Simulation summary

At the r2SCAN level, lead tetragermanate (C2) shows a ΔEf of -1.74 eV/atom.

According to r²SCANh, BaSr3Zr4O12 (P4/mmm) has a ΔEf of -3.58 eV/atom.